First-principles data

Crystal & Space group & Case & Functional & Remark & Fermi-level DOS per atom [states/(eV atom)] \\
\hline
TaN (tantalum mononitride) & Fm-3m & random distribution of Al on the Ta sublattice, 24% of Ta sites, equivalent to 12.0 per 100 total lattice sites & r2SCAN on PBEsol geometries & the perfect host distorts too & 0.24 \\